DFT results

1. tetragonal RhNi2Al3 [#123], (101) surface plane, 13.8 Å thick film: LDA (remark: doubtful: it includes the strain energy of another functional's geometry) surface energy 2.54 J/m²
2. tetragonal Ti3MoNi2 [#123], (110) surface plane, 6.6 Å thick film: PBEsol surface energy 2.25 J/m²
3. orthorhombic CdGaNO [#29], (100) surface plane, 11.6 Å thick film: LDA (remark: doubtful: it includes the strain energy of another functional's geometry) surface energy 1.36 J/m²
4. orthorhombic K2VCl3F [#71], (010) surface plane, 9.8 Å thick film: PET-OMat-S+D3(BJ) (machine-learned potential) (remark: not the ground state) surface energy 0.38 J/m²
5. tetragonal Ca2Mg3Y [#123], (110) surface plane, 10.8 Å thick film: HSE06 (remark: doubtful: it includes the strain energy of another functional's geometry) surface energy 0.71 J/m²
6. cubic WRuGe2 [#225], (110) surface plane, 4.3 Å thick film: PET-MAD-S 1.6 (machine-learned potential) surface energy 1.13 J/m²
7. tetragonal BaZnTiSe4 [#125], (100) surface plane, 4.1 Å thick film: PET-OMat-S (machine-learned potential) surface energy 0.19 J/m²
8. triclinic VRuO3 [#2], (010) surface plane, 12.7 Å thick film: PBEsol (remark: doubtful) surface energy 1.39 J/m²
9. YRh3P [I4mm], (100) surface, 5.9 Å film: PET-OMAD-S (machine-learned potential) surface energy 1.80 J/m²
10. monoclinic In2Al [#15], (001) surface plane, 6.7 Å thick film: PBEsol surface energy 0.60 J/m²
11. Na5Cl4Br [C2/m], (010) surface, 6.0 Å film: PBEsol surface energy 0.35 J/m²
12. Zr2PtSi2 [Immm], (100) surface, 5.7 Å film: HSE12 (remark: doubtful: it includes the strain energy of another functional's geometry) surface energy 2.40 J/m²
13. PdSbF6 [Fm-3m], (001) surface, 4.2 Å film: r2SCAN+SOC surface energy 0.09 J/m²
14. trigonal GaSiO3 [#162], (11-20) surface plane, 9.4 Å thick film: PBEsol+D3(BJ) (remark: doubtful: it includes the strain energy of another functional's geometry) surface energy 1.49 J/m²
15. tetragonal Pd5Cu2Sb [#139], (100) surface plane, 8.1 Å thick film: r²SCAN surface energy 1.47 J/m²
16. monoclinic lanthanum disilicate (La2Si2O7) [#12], (110) surface plane, 5.7 Å thick film: r²SCAN surface energy 0.99 J/m²
17. rhombohedral RhPt3 [#166], (11-20) surface plane, 6.9 Å thick film: HSE06 (remark: doubtful: it includes the strain energy of another functional's geometry) surface energy 2.03 J/m²
18. orthorhombic CsK2Br3 [#71], (010) surface plane, 6.9 Å thick film: PET-OMat-S (machine-learned potential) surface energy 0.07 J/m²
19. tetragonal Y5Ag [#123], (110) surface plane, 7.5 Å thick film: r2SCAN+D3(BJ)+SOC surface energy 1.12 J/m²
20. rhombohedral Zr2GaC [#160], (11-20) surface plane, 4.9 Å thick film: HSE06 (remark: doubtful: it includes the strain energy of another functional's geometry) surface energy 2.14 J/m²
21. tetragonal Ir2Rh [#139], (110) surface plane, 9.5 Å thick film: r²SCAN surface energy 2.99 J/m²
22. hexagonal MgNi2In [#194], (10-10) surface plane, 7.4 Å thick film: PBEsol surface energy 1.81 J/m²
23. trigonal SrAg2S2 [#164], (0001) surface plane, 13.8 Å thick film: PBEsol surface energy 0.38 J/m²
24. monoclinic Hf2Ta2C3 [#12], (001) surface plane, 10.6 Å thick film: r²SCAN surface energy 2.53 J/m²
25. Pd2P [Fm-3m], (111) surface, 16.3 Å film: r²SCAN surface energy 0.80 J/m²
26. monoclinic SrH2PbO2Br2 [#8], (010) surface plane, 6.0 Å thick film: PBEsol surface energy 0.47 J/m²
27. Ba3CaMg [Cmcm], (001) surface, 12.5 Å film: HSEsol (remark: doubtful: it includes the strain energy of another functional's geometry) surface energy 0.36 J/m²
28. tetragonal HfTaSi [#129], (100) surface plane, 9.5 Å thick film: HISS (remark: doubtful: it includes the strain energy of another functional's geometry) surface energy 2.82 J/m²
29. LaAgF4 [P4/mmm], (101) surface, 9.9 Å film: PET-MAD-S 1.6 (machine-learned potential) surface energy 0.46 J/m²
30. NaAlI4 [I-4], (100) surface, 17.8 Å film: MS1 (remark: doubtful: it includes the strain energy of another functional's geometry) surface energy 0.03 J/m²
31. WMo [Fd-3m], (111) surface, 7.3 Å film: r2SCAN+SOC surface energy 3.82 J/m²
32. hexagonal yttrium disilicide (YSi2) [#191], (10-11) surface plane, 7.8 Å thick film: PBEsol surface energy 0.75 J/m²